Calculated properties

With PBEsol on HSE06 geometries, we obtain for Mn replacing Si in zinc-blende SiGe (an ordered alloy, charge -1, spin 2, about Cs symmetry, nucleus: Si with 4 Ge at 2.36 to 2.41 Å, 3.99 Å from the atom with the most spin, mean of 2 alike) (remark: may be spin-contaminated; the isotropic part lacks core polarization) an isotropic ²⁹Si hyperfine coupling a of -6.83 MHz and an axial ²⁹Si hyperfine coupling b (A∥ = a + 2b) of -0.59 MHz.
With r2SCAN-D4/SMD//B3LYP-D4, we obtain for the scission by HF(aq) with HCl(aq) of the Si–N bond in the Si(NH2)(OH)2-NHSiH3 cluster model of SiN_x (associative reaction path, 1 M etchant as a preformed complex, 3 added explicit waters) (remark: this method missed its lab check) a Gibbs energy of the reactant complex relative to the separated reactants (25 °C) of -34.7 kJ/mol, a Gibbs energy of the first transition state relative to the separated reactants (Si-F forms and H transfer, 25 °C) of -18.5 kJ/mol, a Gibbs energy of the first intermediate relative to the separated reactants (adduct, 25 °C) of -52.3 kJ/mol, a Gibbs energy of the second intermediate relative to the separated reactants (adduct, 25 °C) of -81.8 kJ/mol and a Gibbs energy of the product complex relative to the separated reactants (25 °C) of -106.9 kJ/mol.
Calculations on SiH2CH3/CO-covered δ-Ni2Si(100) (b < a < c, Ni-terminated, 5.7 CO/nm²) (1.05 nm² of surface per periodic cell) with rev-vdW-DF2 (remark: the layer rearranges into a higher form than its reference, and a lower one may exist) yield a shortest bond from adsorbate Si to surface Ni of 2.30 Å, a shortest bond from adsorbate H to surface Ni of 1.61 Å, a longest C-H bond length within the adsorbate of 1.10 Å, a C-Si bond length within the adsorbate of 1.87 Å and a longest Si-H bond length within the adsorbate of 1.69 Å.
With r2SCAN, we obtain for the Ni-F complex formed by replacing two Cu atoms with one Ni and one F in Cu [No. 225] (cell with 108 lattice sites, actual separation 2.09 Å, nominal site separation 2.53 Å, 4 mutual host neighbours) a magnetic moment of Ni of 0.16 μB and a magnetic moment of F of 0.01 μB.
Calculations on an O atom (bonded to 1 Ga and 2 Zn; 3.95 Å from the defect) at an O vacancy holding two H (charge +2; as one H on metal and a hydroxyl; the missing O was bonded to 2 Ga and 1 Zn; nearest metals Ga at 1.8 Å, Ga at 1.9 Å, Zn at 2.6 Å, Zn at 3.2 Å and Ga at 3.4 Å) in amorphous oxide with a metal composition of In:Ga:Zn = 1:3:6 with r2SCAN (remark: such values missed their lab check; a learned potential made the glass) yield a quadrupole coupling C_Q of ¹⁷O of 4.63 MHz and a field-gradient asymmetry η of 0.18.
Calculations on Ir_i in amorphous ZrO2 (ensemble mean over amorphous models, lowest-energy site in each) with PBEsol on r2SCAN geometries (remark: not checked against measurements; a learned potential made the glass) yield a transition level above valence band (+3/+1) of 1.76 eV and a transition level above valence band (+1/-1) of 2.43 eV.
Calculations on cyclo[CH2CH2CH2CH2CH2]* + * → cyclo[CH2CH2CH2CH2CH]* + H* on CoSi2(110) (Co/Si-terminated) with r2SCAN+rVV10//rev-vdW-DF2 (remark: not checked against measurements) yield a reaction energy (each species adsorbed separately) of -0.03 eV.
Calculations on O replacing P adjacent to Zn replacing Ga in zinc-blende GaP (charge -1, spin 1/2, about Cs symmetry, nucleus: P with 4 Ga at 2.35 to 2.39 Å, 2.39 Å from the atom with the most spin) with PBEsol on HSE06 geometries (remark: this charge is never the stable one; the isotropic part lacks core polarization; in a test radical the isotropic part was over 25% off the all-electron value) yield an isotropic ³¹P hyperfine coupling a of 62.2 MHz and an axial ³¹P hyperfine coupling b (A∥ = a + 2b) of 13.1 MHz.